Simulation summary

GaVO4 [#13], fixed InVO4 cell by TPSSh -> calculated VBM–CBM gap 2.5 eV
SnBr2I2 [#15], under 3 GPa pressure by revPBE0 -> calculated VBM–CBM gap 3.4 eV